Crystal  Symmetry  System  Theory  Remark  Result
cuprous phosphate  P-43m  -  GGA-PBEsol  -  average DOS within approximately ±0.2 eV of the Fermi level 0.255 states/eV per atom
Ti4NiAg  P4/mmm  +2% equibiaxial strain in (110)  r²SCAN  -  average DOS within approximately ±0.2 eV of the Fermi level 0.704 states/eV per atom; strain-induced change in total energy 5.682 meV/atom; average in-plane stress (tensile positive) 2.892 GPa
Mo5Rh3Ni2  Cm  at 10 GPa  BLYP  -  average DOS within approximately ±0.2 eV of the Fermi level 0.896 states/eV per atom
ScNiNS  P4/mmm  -  GGA-PBEsol  -  average DOS within approximately ±0.2 eV of the Fermi level 0.459 states/eV per atom; Fermi-surface average of v_F 4.901 10⁵ m/s
Y3Ru2Au  P4/mmm  -  r²SCAN  -  average DOS within approximately ±0.2 eV of the Fermi level 0.479 states/eV per atom
Mg2Ni  I4/mcm  -  GGA-PBEsol  doubtful  average DOS within approximately ±0.2 eV of the Fermi level 0.366 states/eV per atom
PbNiBiF  P4/nmm  -  LDA  -  average DOS within approximately ±0.2 eV of the Fermi level 0.642 states/eV per atom
MgCuO2  I4mm  in the unit cell of MgSnO2  rev-vdW-DF2  -  average DOS within approximately ±0.2 eV of the Fermi level 0.195 states/eV per atom; Fermi-surface average of v_F 6.074 10⁵ m/s; elastic stiffness constant C11 190.9 GPa; elastic stiffness constant C12 121.3 GPa; elastic stiffness constant C13 -3.01 GPa; elastic stiffness constant C33 -3.84 GPa